At the rev-vdW-DF2 level, MoSnHfSe6 (P3m1) shows an E_f of -0.6 eV/atom.